Compound  Symmetry  Theory  Speed of sound (longitudinal, polycrystalline) [km/s]  vt (polycrystal) [km/s]  θD from elastic constants [K]
AuCoPd₂  #123  PBEsol  4.578  2.195  303.1
AgNaSe  #216  PET-OMat-S (machine-learned potential)  3.393  1.747  203.0
Zn2Si2P2SbAs  C2  LDA  5.707  3.284  395.1
CaLa2Al2  Cmmm  PBEsol  3.648  2.057  217.3
Cs₃NaS  #221  PET-MAD-S 1.6 (machine-learned potential)  2.323  1.237  102.8
AsNb₄P₃  #5  PBEsol  7.033  4.003  526.5
InAlBAs3  Pmn21  r²SCAN  5.370  3.119  372.9
Ni₄PtTi  #216  EAM (force field)  5.160  2.617  378.4
BaCd₄La  #216  PET-OMat-S (machine-learned potential)  2.719  1.326  144.9
GaNi₄Ti  #65  PBEsol  6.196  3.287  473.8
HgIn₂Se₂Te₂  #3  optB88-vdW  2.811  1.482  152.6
Mg₄RbSr  #216  r²SCAN  4.120  2.359  241.7